{"formula": "gallium nitride GaN", "case": "B dopant on a Ga site paired with a Mn dopant on a Ga site, charge +1, C1 symmetry, local vibrational mode: the 8th highest of 10, in a phonon gap", "xc": "r2SCAN meta-GGA", "fractional contribution to the mode kinetic energy from a N atom in the neighbourhood of the defect": 0.03}